Computed values

We ran HSE06 ΔSCF on r²SCAN+rVV10 geometries on a surface Hf atom (bonded to 6 O, and to Cl of the adsorbate; 1.6 Å below the adsorbate-free surface's top heavy atom; one of 2 alike) beside the adsorbed product of the step O-H* + TiCl4 → O-TiCl3* + HCl on monoclinic HfO2(-111) hydroxylated to 2.3 bridged and 2.3 terminal OH groups/nm² (adsorbed at an areal density of 0.76/nm²) (remark: its lab check passed, but had no case like this; the product may have lower forms; less sure for a transition metal in a compound) and found that its Hf 4f7/2 core-level shift with respect to the substrate line is 0.25 eV.